First-principles data

Calculations on an O atom (bonded to 1 In, 1 Ga and 2 Zn; 2.41 Å from the defect) at an O vacancy (charge +2; the missing O was bonded to 2 In and 2 Zn; nearest metals Zn at 1.6 Å, Zn at 1.9 Å, In at 2.5 Å, In at 2.6 Å and Ga at 3.0 Å) in a-InGaZnO<sub>4</sub> (cooling rate 270 K/ps) with r2SCAN (remark: not checked against measurements; a learned potential made the glass; includes a lasting rearrangement of the glass; without the cell's charged background, about 0.2 eV higher per unit of positive charge; with the core hole its sign may differ) yield an initial-state O 1s core-level binding energy shift relative to the O average in the defect-free film of 0.14 eV and a ΔE<sub>B</sub>(O 1s, initial state) with respect to the same site in the defect-free cell of -0.03 eV.
Calculations on an O atom (bonded to 2 In and 2 Zn; 3.16 Å from the defect) at an O vacancy (charge 0; the missing O was bonded to 3 In; nearest metals In at 1.8 Å, In at 1.9 Å, In at 2.3 Å, Zn at 3.1 Å and Zn at 3.2 Å) in In-Zn-O in the amorphous phase (In:Zn at. ratio 1:5) with r2SCAN (remark: not checked against measurements; a learned potential made the glass; with the core hole its sign may differ) yield an initial-state O 1s core-level binding energy shift relative to the O average in the defect-free film of -0.35 eV and a ΔE<sub>B</sub>(O 1s, initial state) with respect to the same site in the defect-free cell of 0.05 eV.